Calculated properties

Q: What does rev-vdW-DF2 give for the reaction cyclo[C(C(C)(CH2))CHCHC(CH2)CHCH]* → cyclo[C(C(C)(CH))CHCHC(CH2)CHCH]* + H* on Ru(0001)?
A: The d(C–H) at the transition state for the bond being cleaved is 1.66 Å, the ν‡ (magnitude of the imaginary frequency, fixed slab) is 847 cm⁻¹, the Q_ads^TS (Bader, net) is -1.24 e and the ZPVE correction to the forward barrier height is -0.18 eV.